At the PBEsol level, BaCu3InS4 (Ama2) (remark: doubtful) shows a hole mass (harmonic mean over directions) of 0.547 m_e.